Relaxed structures from a DFT study of interstitial H at the Te core of the 30° Shockley partial in CdTe (F-43m)

They can include metastable forms and reference structures, such as a clean host or a free molecule. Learned potentials proposed many of the starting structures, and made any amorphous part.

The defect in the dipole's cell (Cd288HTe288, charge +3), relaxed in r2SCAN:
577
Lattice="24.8616 -22.7179 1.0841 23.4425 22.7179 -1.3517 0 0 18.5481" pbc="T T T"
Cd 33.173 11.846 -0.655
Cd 17.095 11.782 -0.557
Te 17.128 14.635 -0.55
Te 27.882 7.085 -0.455
Cd 22.496 8.012 -0.453
Cd 30.54 8.05 -0.526
Te 22.477 10.851 -0.489
Te 30.513 10.879 -0.543
Cd 25.154 11.8 -0.485
Te 25.171 14.64 -0.455
Cd 19.821 15.564 -0.466
Cd 27.843 15.601 -0.494
Cd 27.961 4.255 -0.363
Te 19.888 18.413 -0.378
Te 27.898 18.441 -0.4
Cd 22.578 19.377 -0.351
Cd 25.534 0.47 -0.158
Te 30.865 -0.506 -0.145
Cd 17.466 0.446 -0.098
Cd 33.479 0.514 -0.142
Cd 31.099 -3.344 0.096
Te 36.625 -4.195 0.198
Te 17.781 -8.063 0.348
Cd 36.602 -7.075 0.314
Cd 15.053 -3.298 0.373
Cd 12.411 -7.144 0.615
Cd 39.336 -3.377 0.61
Te 9.73 -8.047 0.75
Te 12.423 -4.325 0.728
Cd 7.121 -3.298 0.875
Te 39.602 -0.502 0.922
Te 47.618 -0.498 0.893
Cd 44.963 0.466 0.937
Cd 12.725 0.486 1.019
Te 7.243 -0.456 1.059
Cd 4.593 0.512 1.118
Te 4.861 3.339 1.325
Cd 7.549 4.299 1.329
Cd 39.956 4.366 1.331
Te 7.644 7.134 1.435
Te 39.931 7.17 1.415
Te 13.02 3.288 1.478
Cd 10.343 8.043 1.529
Cd 37.235 0.754 1.569
Te 37.253 3.509 1.641
Cd 34.532 8.11 1.634
Cd 13.068 11.817 1.628
Cd 15.745 4.166 1.695
Te 15.744 7.025 1.71
Te 34.526 10.925 1.654
Te 31.892 7.108 1.791
Cd 18.43 7.982 1.804
Te 18.439 10.832 1.767
Te 26.499 10.863 1.832
Cd 21.124 11.778 1.827
Cd 29.168 11.821 1.778
Te 29.178 14.657 1.817
Te 21.267 3.296 1.914
Cd 31.932 4.287 1.87
Te 23.854 7.078 1.87
Cd 26.527 8.028 1.86
Te 21.158 14.624 1.851
Cd 23.839 15.58 1.868
Cd 26.586 19.397 1.927
Te 29.302 3.29 1.965
Cd 23.942 4.245 1.958
Te 23.909 18.423 1.959
Cd 21.553 0.477 2.14
Te 18.912 -0.526 2.168
Te 26.867 -0.493 2.176
Te 34.863 -0.499 2.189
Cd 29.521 0.466 2.164
Te 24.382 -4.263 2.373
Te 32.493 -4.256 2.43
Cd 19.051 -3.355 2.444
Cd 27.056 -3.326 2.362
Te 21.723 -19.422 2.524
Cd 24.402 -18.446 2.453
Te 24.475 -15.611 2.535
Cd 27.155 -14.656 2.505
Te 27.179 -11.816 2.523
Cd 29.859 -10.873 2.533
Te 21.787 -8.037 2.545
Te 29.851 -8.028 2.485
Cd 24.463 -7.1 2.479
Cd 32.537 -7.115 2.54
Cd 35.185 -3.364 2.479
Cd 19.176 -14.629 2.632
Te 35.24 -11.825 2.607
Cd 21.827 -10.87 2.571
Te 37.948 -8.035 2.648
Te 16.411 -4.35 2.631
Te 19.148 -11.807 2.681
Cd 16.441 -7.18 2.679
Cd 40.647 -7.144 2.849
Cd 13.773 -10.908 2.851
Te 13.765 -8.087 2.908
Te 40.704 -4.281 2.928
Cd 43.418 -3.364 3.025
Cd 11.117 -3.342 3.041
Cd 8.403 -7.101 3.075
H 14.778 -0.723 3.125
Te 8.441 -4.263 3.179
Te 11.244 -0.493 3.235
Te 43.607 -0.517 3.24
Cd 40.993 0.511 3.248
Cd 8.619 0.56 3.315
Te 3.325 -0.48 3.453
Cd 0.657 0.477 3.487
Te 41.19 3.315 3.635
Te 8.923 3.358 3.651
Cd 38.59 8.093 3.747
Cd 11.646 4.253 3.769
Te 11.694 7.088 3.858
Te 35.9 7.204 3.942
Cd 35.856 4.407 3.973
Cd 14.397 7.99 4.015
Te 14.408 10.846 3.958
Cd 33.167 11.832 3.983
Te 17.203 3.285 4.069
Te 19.809 7.073 4.136
Cd 30.534 8.044 4.111
Te 22.476 10.85 4.149
Te 30.506 10.874 4.093
Cd 17.096 11.78 4.079
Te 17.128 14.633 4.086
Cd 27.849 15.598 4.144
Te 33.281 3.318 4.195
Cd 19.899 4.242 4.209
Te 27.875 7.081 4.181
Cd 22.496 8.012 4.182
Cd 25.154 11.8 4.152
Te 25.176 14.641 4.183
Cd 19.821 15.561 4.17
Te 27.908 18.443 4.241
Te 25.289 3.292 4.292
Cd 27.949 4.251 4.274
Te 19.889 18.41 4.256
Cd 22.58 19.371 4.281
Cd 17.698 0.539 4.448
Te 22.869 -0.493 4.481
Te 30.867 -0.505 4.499
Cd 25.529 0.468 4.484
Cd 33.482 0.513 4.499
Cd 28.408 -18.441 4.744
Te 28.422 -4.261 4.69
Cd 23.047 -3.324 4.692
Cd 31.102 -3.342 4.734
Te 25.724 -19.407 4.765
Te 28.492 -15.604 4.822
Cd 31.174 -14.65 4.843
Cd 25.834 -10.877 4.839
Te 25.81 -8.038 4.801
Cd 28.488 -7.103 4.797
Te 20.378 -4.28 4.776
Te 36.622 -4.202 4.833
Te 15.115 -0.715 4.763
Cd 20.432 -18.441 4.85
Te 20.472 -15.613 4.942
Cd 23.151 -14.656 4.857
Te 23.156 -11.821 4.887
Te 31.212 -11.807 4.855
Cd 33.907 -10.893 4.932
Te 33.915 -8.032 4.868
Cd 20.445 -7.119 4.87
Cd 17.806 -10.886 5.011
Te 17.773 -8.057 5.019
Cd 36.598 -7.082 4.95
Cd 15.117 -3.603 5.01
Te 15.125 -11.808 5.165
Cd 12.409 -7.204 5.237
Cd 39.332 -3.38 5.246
Te 12.426 -4.373 5.318
Te 9.721 -8.058 5.386
Cd 7.137 -3.343 5.522
Te 47.61 -0.504 5.517
Cd 12.579 0.472 5.519
Te 39.599 -0.505 5.558
Cd 44.956 0.466 5.568
Te 7.411 -0.481 5.694
Cd 4.704 0.477 5.756
Te 4.905 3.314 5.97
Cd 7.586 4.289 5.978
Cd 39.954 4.367 5.969
Te 13.033 3.227 6.077
Te 7.661 7.119 6.081
Te 39.929 7.17 6.055
Cd 37.235 0.755 6.207
Cd 10.375 7.989 6.208
Te 37.252 3.51 6.28
Cd 15.754 4.141 6.331
Te 15.736 6.999 6.35
Cd 34.532 8.107 6.27
Te 34.526 10.923 6.291
Cd 13.064 11.81 6.265
Te 31.891 7.106 6.426
Cd 18.421 7.973 6.442
Te 18.433 10.823 6.404
Cd 29.168 11.822 6.417
Cd 31.929 4.285 6.505
Te 23.849 7.071 6.506
Cd 26.523 8.024 6.497
Te 26.499 10.86 6.469
Cd 21.119 11.771 6.465
Te 21.154 14.618 6.488
Te 29.184 14.661 6.456
Cd 23.835 15.574 6.505
Te 21.242 3.285 6.56
Te 29.298 3.289 6.599
Cd 23.925 4.236 6.597
Te 23.904 18.418 6.593
Cd 26.578 19.394 6.567
Te 18.884 -0.54 6.808
Te 26.859 -0.493 6.82
Te 34.866 -0.5 6.829
Cd 21.556 0.466 6.788
Cd 29.514 0.465 6.803
Te 24.392 -4.265 7.015
Cd 27.065 -3.325 7.001
Cd 24.402 -18.448 7.087
Cd 27.149 -14.655 7.137
Te 29.851 -8.028 7.12
Cd 24.466 -7.104 7.119
Te 32.494 -4.257 7.066
Cd 19.042 -3.395 7.103
Cd 35.186 -3.366 7.116
Te 21.723 -19.424 7.159
Te 24.471 -15.613 7.17
Te 27.176 -11.816 7.157
Cd 21.828 -10.876 7.212
Cd 29.855 -10.873 7.165
Te 21.791 -8.042 7.188
Cd 32.537 -7.114 7.172
Cd 19.175 -14.633 7.27
Te 35.248 -11.868 7.256
Te 19.149 -11.811 7.322
Te 37.946 -8.044 7.284
Cd 16.435 -7.17 7.361
Te 16.389 -4.334 7.391
Cd 13.771 -10.898 7.496
Cd 40.644 -7.148 7.485
Te 13.753 -8.073 7.563
Te 40.702 -4.285 7.563
Cd 8.413 -7.1 7.721
Cd 11.197 -3.439 7.689
Cd 43.416 -3.366 7.658
Te 8.483 -4.254 7.819
Te 43.604 -0.519 7.872
Cd 40.99 0.51 7.882
Te 11.718 -0.615 7.993
Te 3.325 -0.482 8.048
Cd 0.655 0.478 8.097
Cd 8.291 0.667 8.095
Te 8.991 3.347 8.308
Te 41.189 3.313 8.271
Cd 38.587 8.097 8.386
Cd 11.792 4.076 8.496
Te 11.716 6.957 8.519
Cd 35.854 4.408 8.611
Te 35.898 7.206 8.581
Te 14.402 10.829 8.593
Cd 33.158 11.813 8.621
Cd 14.382 7.972 8.658
Cd 30.529 8.035 8.748
Te 30.496 10.863 8.731
Cd 17.089 11.772 8.716
Te 17.124 14.627 8.721
Te 17.139 3.314 8.76
Te 33.28 3.318 8.831
Te 19.803 7.07 8.774
Te 27.869 7.075 8.818
Cd 22.495 8.003 8.821
Te 22.473 10.842 8.785
Cd 25.151 11.792 8.79
Te 25.169 14.632 8.82
Cd 19.816 15.559 8.804
Cd 27.841 15.588 8.783
Te 14.351 -0.642 8.947
Te 25.285 3.289 8.925
Cd 19.872 4.244 8.857
Cd 27.947 4.246 8.909
Te 19.885 18.408 8.891
Te 27.895 18.43 8.873
Cd 22.575 19.372 8.915
Te 22.845 -0.49 9.136
Te 30.868 -0.506 9.135
Cd 25.512 0.466 9.126
Cd 33.482 0.514 9.135
Cd 17.899 0.67 9.105
Te 28.424 -4.262 9.331
Cd 23.06 -3.32 9.331
Te 25.727 -19.409 9.396
Cd 28.411 -18.446 9.369
Te 28.488 -15.607 9.448
Te 25.813 -8.039 9.439
Cd 28.491 -7.104 9.434
Te 20.394 -4.281 9.419
Cd 31.104 -3.343 9.372
Cd 20.431 -18.444 9.485
Cd 23.15 -14.657 9.494
Cd 31.164 -14.643 9.47
Te 23.157 -11.823 9.527
Te 31.21 -11.803 9.485
Cd 25.835 -10.878 9.476
Te 33.915 -8.027 9.499
Cd 20.449 -7.122 9.513
Te 36.623 -4.202 9.47
Te 20.473 -15.615 9.579
Cd 33.904 -10.884 9.553
Cd 36.6 -7.083 9.586
Cd 14.87 -3.413 9.641
Cd 17.806 -10.895 9.654
Te 17.782 -8.067 9.671
Te 15.122 -11.804 9.806
Cd 12.389 -7.232 9.91
Cd 39.334 -3.381 9.882
Te 9.7 -8.081 10.034
Te 12.292 -4.407 10.08
Te 47.611 -0.502 10.135
Cd 7.13 -3.367 10.155
Te 39.6 -0.506 10.194
Cd 44.956 0.464 10.196
Te 7.276 -0.51 10.384
Cd 4.609 0.492 10.392
Te 4.893 3.321 10.598
Cd 7.579 4.295 10.626
Cd 39.954 4.366 10.604
Te 7.654 7.128 10.698
Te 39.93 7.17 10.69
Cd 37.236 0.755 10.842
Cd 10.366 8.006 10.8
Te 13.126 3.204 10.893
Te 37.252 3.51 10.916
Cd 34.532 8.111 10.911
Te 34.528 10.927 10.931
Cd 13.067 11.809 10.9
Te 15.762 7.061 10.995
Te 18.443 10.846 11.042
Cd 15.776 4.223 11.112
Cd 31.93 4.286 11.143
Te 23.845 7.065 11.146
Te 31.892 7.108 11.063
Cd 18.45 8.001 11.094
Cd 26.519 8.015 11.136
Te 26.491 10.851 11.108
Cd 21.129 11.783 11.102
Cd 29.16 11.808 11.058
Te 21.155 14.627 11.123
Te 29.165 14.643 11.098
Cd 23.836 15.579 11.142
Te 21.238 3.285 11.19
Te 29.298 3.29 11.234
Cd 23.923 4.229 11.231
Te 23.9 18.422 11.227
Cd 26.576 19.394 11.206
Te 26.861 -0.494 11.449
Cd 13.522 0.402 11.443
Cd 21.467 0.457 11.428
Cd 29.515 0.467 11.438
Te 18.772 -0.504 11.479
Te 34.866 -0.499 11.464
Cd 27.063 -3.326 11.641
Cd 24.401 -18.448 11.718
Te 24.39 -4.264 11.657
Te 32.496 -4.256 11.704
Cd 18.996 -3.364 11.696
Te 21.723 -19.427 11.793
Te 24.473 -15.614 11.804
Cd 27.151 -14.656 11.768
Te 27.178 -11.817 11.792
Cd 29.857 -10.873 11.8
Te 21.795 -8.039 11.83
Te 29.853 -8.028 11.757
Cd 24.469 -7.102 11.757
Cd 32.538 -7.113 11.807
Cd 35.188 -3.365 11.753
Cd 19.177 -14.636 11.909
Te 35.247 -11.856 11.872
Cd 21.83 -10.872 11.851
Te 37.947 -8.043 11.919
Te 16.33 -4.265 11.906
Te 19.155 -11.816 11.961
Cd 16.41 -7.101 11.965
Cd 13.774 -10.893 12.143
Cd 40.646 -7.148 12.122
Te 13.757 -8.07 12.22
Te 40.703 -4.285 12.2
Cd 43.417 -3.365 12.295
Cd 8.391 -7.124 12.372
Cd 11.047 -3.29 12.422
Te 8.402 -4.291 12.484
Te 43.608 -0.518 12.507
Cd 40.993 0.508 12.518
Te 3.28 -0.481 12.694
Te 11.137 -0.485 12.684
Cd 0.62 0.48 12.735
Cd 8.558 0.603 12.687
Te 41.19 3.312 12.905
Te 8.938 3.392 12.949
Cd 38.591 8.095 13.024
Cd 11.691 4.241 13.127
Te 11.701 7.084 13.142
Cd 35.856 4.409 13.248
Te 35.901 7.206 13.218
Te 14.409 10.856 13.235
Cd 14.397 8.001 13.309
Cd 33.175 11.845 13.26
Te 17.228 3.314 13.416
Te 19.82 7.086 13.42
Cd 30.536 8.047 13.385
Te 22.477 10.855 13.424
Te 30.514 10.876 13.368
Cd 17.097 11.785 13.358
Cd 25.155 11.801 13.428
Te 17.127 14.637 13.361
Cd 19.82 15.564 13.444
Cd 27.839 15.6 13.423
Te 33.281 3.32 13.468
Cd 27.949 4.25 13.545
Cd 19.915 4.257 13.513
Te 27.878 7.08 13.455
Cd 22.505 8.019 13.463
Te 25.167 14.64 13.458
Te 19.885 18.413 13.529
Te 27.882 18.438 13.519
Te 25.288 3.293 13.56
Cd 22.576 19.375 13.553
Te 22.834 -0.486 13.743
Cd 25.5 0.467 13.746
Te 14.93 -0.503 13.776
Te 30.869 -0.505 13.768
Cd 33.483 0.515 13.772
Cd 17.538 0.531 13.862
Te 25.717 -19.407 14.03
Cd 28.4 -18.436 13.999
Te 20.349 -4.256 14.026
Te 28.425 -4.262 13.968
Cd 23.02 -3.318 13.956
Cd 31.104 -3.341 14.008
Cd 20.432 -18.446 14.121
Te 28.488 -15.599 14.081
Cd 23.154 -14.658 14.13
Cd 31.171 -14.645 14.103
Te 31.212 -11.802 14.119
Cd 25.838 -10.878 14.112
Te 25.816 -8.039 14.076
Te 33.916 -8.024 14.133
Cd 20.436 -7.093 14.139
Cd 28.492 -7.104 14.071
Te 36.625 -4.199 14.107
Te 20.477 -15.618 14.216
Te 23.161 -11.823 14.163
Cd 33.905 -10.883 14.181
Cd 36.602 -7.08 14.222
Cd 17.804 -10.87 14.277
Te 17.769 -8.042 14.267
Cd 15.026 -3.302 14.265
Te 15.129 -11.806 14.444
Cd 12.409 -7.119 14.545
Cd 39.336 -3.379 14.52
Te 9.735 -8.048 14.674
Te 12.402 -4.295 14.669
Cd 7.101 -3.294 14.808
Te 39.606 -0.504 14.834
Te 47.602 -0.5 14.784
Cd 44.95 0.465 14.839
Te 7.224 -0.452 14.951
Cd 4.578 0.515 15.027
Cd 12.572 0.392 15.108
Te 4.861 3.342 15.237
Cd 39.957 4.363 15.241
Cd 7.551 4.306 15.262
Te 7.644 7.142 15.345
Te 39.935 7.166 15.326
Te 13.022 3.228 15.435
Cd 10.345 8.047 15.448
Cd 37.24 0.754 15.48
Cd 34.534 8.114 15.546
Cd 13.067 11.825 15.541
Te 37.254 3.509 15.553
Te 15.738 7.008 15.632
Te 34.531 10.929 15.568
Cd 15.739 4.138 15.687
Te 31.894 7.11 15.7
Cd 18.419 7.976 15.727
Te 18.435 10.828 15.68
Te 26.502 10.863 15.744
Cd 21.119 11.774 15.741
Cd 29.17 11.819 15.691
Te 29.174 14.654 15.731
Te 21.278 3.301 15.839
Cd 31.93 4.288 15.779
Te 23.861 7.081 15.785
Cd 26.533 8.029 15.773
Te 21.152 14.621 15.762
Cd 23.831 15.578 15.78
Cd 26.565 19.399 15.846
Te 29.3 3.291 15.87
Cd 23.949 4.248 15.876
Te 23.892 18.421 15.87
Te 18.878 -0.481 16.136
Te 26.857 -0.492 16.073
Te 34.867 -0.498 16.101
Cd 21.525 0.476 16.066
Cd 29.511 0.466 16.069
Te 24.377 -4.26 16.277
Te 32.496 -4.254 16.34
Cd 19 -3.316 16.344
Cd 27.051 -3.324 16.271
Te 21.72 -19.425 16.432
Cd 24.398 -18.445 16.354
Te 24.474 -15.611 16.442
Cd 27.154 -14.654 16.405
Te 27.181 -11.814 16.43
Cd 29.861 -10.873 16.436
Te 29.854 -8.027 16.395
Cd 24.462 -7.098 16.388
Cd 32.539 -7.112 16.442
Cd 35.188 -3.364 16.389
Cd 19.179 -14.631 16.541
Te 35.241 -11.821 16.516
Cd 21.829 -10.867 16.482
Te 21.787 -8.034 16.451
Te 19.153 -11.809 16.583
Te 37.949 -8.029 16.559
Cd 16.429 -7.109 16.59
Te 16.366 -4.291 16.557
Cd 13.771 -10.88 16.769
Te 13.764 -8.059 16.835
Cd 40.649 -7.141 16.761
Te 40.706 -4.279 16.839
Cd 43.421 -3.362 16.936
Cd 8.395 -7.095 16.995
Cd 11.101 -3.304 17.009
Te 8.43 -4.264 17.097
Te 43.613 -0.516 17.154
Cd 40.997 0.51 17.16
Te 3.278 -0.477 17.343
Te 11.129 -0.487 17.322
Cd 8.521 0.535 17.271
Cd 0.62 0.481 17.383
Te 41.192 3.314 17.545
Te 8.901 3.347 17.572
Cd 11.632 4.231 17.696
Cd 38.59 8.092 17.655
Te 11.686 7.08 17.769
Cd 35.854 4.407 17.884
Te 35.9 7.204 17.854
Cd 14.386 7.993 17.928
Te 14.406 10.851 17.869
Te 17.208 3.259 18.013
Te 19.812 7.07 18.048
Te 33.279 3.319 18.105
Cd 19.88 4.234 18.128
Te 25.304 3.296 18.203
Te 14.922 -0.612 18.277
Te 22.878 -0.489 18.385
Cd 28.386 -18.427 18.641
Te 28.417 -4.261 18.599
Cd 23.034 -3.32 18.594
Te 25.707 -19.404 18.671
Te 28.484 -15.591 18.726
Cd 31.165 -14.636 18.748
Te 25.81 -8.037 18.71
Cd 28.488 -7.104 18.707
Te 20.369 -4.268 18.658
Cd 20.434 -18.439 18.761
Cd 23.156 -14.655 18.768
Te 23.159 -11.82 18.798
Te 31.21 -11.794 18.762
Cd 25.838 -10.877 18.75
Cd 33.899 -10.868 18.828
Te 33.914 -8.012 18.775
Cd 20.444 -7.101 18.773
Te 20.476 -15.611 18.853
Cd 17.809 -10.889 18.91
Te 15.128 -11.81 19.068
